Within PBEsol, orthorhombic Ir2Rh4Al3Ga3 in Pmmm (2 + 2 superlattice) is found to have a near-Fermi-level density of states (DOS, window half-width ≈ 0.4 eV) of 0.375 states/eV per atom.